{"compound": "a-InGaZnO4 cooled at a rate of 270 × 10¹² K/s", "system": "In atom (with a share of the trapped electrons; neighbours O at 2.12, 2.23, 2.38 and 2.51 Å; nearest metal Zn at 2.80 Å; 2.46 Å from the defect) at interstitial H (charge -1; as a hydroxyl; nearest metals Ga at 2.4 Å, In at 2.5 Å, Zn at 2.6 Å, In at 2.7 Å and Zn at 2.7 Å)", "method": "LAK on r2SCAN geometries", "remark": "such values missed their lab check, which had only other elements; a learned potential made the glass; it may ionize in a larger cell; metals trap two of the electrons, and in HSE06 such forms are almost never as stable as charge +1; includes a lasting rearrangement of the glass", "QCC C_Q for In-115 [MHz]": -340, "quadrupole asymmetry parameter η": 0.37}